| Formula | Space group | Case | Method | Remark | Density of states at the Fermi level [states/(eV atom)] |
|---|---|---|---|---|---|
| Co | Fm-3m | free-standing 1.27 nm diameter [110] nanowire, 30 atoms per repeat | PBEsol | - | 0.848 |
| Cu<sub>2</sub>Al<sub>3</sub> | P-3m1, trigonal | freestanding nanowire (growth direction [10-10], diameter 0.62 nm), Al<sub>9</sub>Cu<sub>6</sub> per period, 15 atoms in total | PBEsol on rescaled r2SCAN geometries | run without spin, though it may be magnetic | 0.874 |
| ZrN | Fm-3m, cubic | titanium atoms randomly occupying zirconium lattice sites, 12.0 defects per 100 lattice sites, i.e. 24% of the Zr sublattice | PBEsol | - | 0.36 |
| RhSi | Pnma | randomly placed Si vacancies, 12.0 per 100 lattice sites, or 24% of the Si sites | PBEsol | the lattice partly rebuilt itself on relaxing; a cell changed shape, which a film might not allow; not fully relaxed | 0.43 |
| IrSi | Pnma | free-standing 1.94 nm thick (100) film, 21 atomic layers, both faces Si-terminated and cut 1.00 Å above the next Ir layer | RPBE on rescaled r2SCAN geometries | - | 0.433 |
| Ru | P63/mmc | randomly placed Mg atoms on Ru sites, 6.2 per 100 lattice sites | PBEsol | - | 0.83 |
| OsSi | Pm-3m | free-standing 0.73 nm thick (100) film, 5 atomic layers, both faces Si-terminated | RPBE on rescaled r2SCAN geometries | a lower magnetic state may have been missed; functionals differ widely on its moments | 0.763 |
| TaC | Fm-3m, cubic | freestanding nanowire (growth direction [100], diameter 0.62 nm), Ta<sub>6</sub>C<sub>6</sub> per period, 12 atoms in total | r²SCAN | - | 0.491 |
| Al<sub>3</sub>Sc | Pm-3m, cubic | rhenium atoms randomly occupying aluminum lattice sites, 2.9 defects per 100 lattice sites, i.e. 4% of the Al sublattice | LDA on PBEsol geometries | - | 0.37 |
| TiSi | Pnma | free-standing 1.95 nm thick (100) film, 24 atomic layers, both faces Ti-terminated and cut 0.86 Å above the next Si layer | r²SCAN | - | 0.328 |
| RuSi | Pm-3m, cubic | freestanding nanowire (growth direction [111], diameter 0.87 nm), Ru<sub>12</sub>Si<sub>12</sub> per period, 24 atoms in total | PBEsol on rescaled r2SCAN geometries | - | 0.716 |
| Nb | Im-3m, cubic | freestanding nanowire (growth direction [100], diameter 2.05 nm), periodic cell containing 60 atoms | RPBE on rescaled r2SCAN geometries | - | 1.24 |
| CuAl2 | I4/mcm | randomly placed Ge atoms on Al sites, 11.9 per 100 lattice sites, or 18% of the Al sites | LDA on PBEsol geometries | - | 0.29 |
| Rh | Fm-3m | randomly placed Re atoms on Rh sites, 12.0 per 100 lattice sites | r2SCAN on PBEsol geometries | - | 1.0 |
| Au | Fm-3m, cubic | freestanding nanowire (growth direction [110], diameter 2.05 nm), periodic cell containing 55 atoms | PBEsol on rescaled r2SCAN geometries | - | 0.298 |
| Ir | Fm-3m, cubic | zinc atoms randomly occupying iridium lattice sites, 12.0 for every 100 atomic sites of the perfect crystal | PBEsol | - | 0.88 |